Q: What does GW (G0W0@r²SCAN) give for Ba5CaSi2O10 (space group C2)?
A: The computed energy band gap is 5.77 eV.

Task: estimate the HSE06 result for K2Cu2TiSe4 (space group P42/mcm).
Answer: computed energy band gap 2.18 eV